formula  space group  theory  remark  result
FrI2K  R-3m  TPSS  -  volume 55.7 Å^3/atom
Ca2S3Sn  Immm  r2SCAN  doubtful: the cell's symmetry or starting geometry may have kept it from a lower structure  electron band mass 0.21 m_e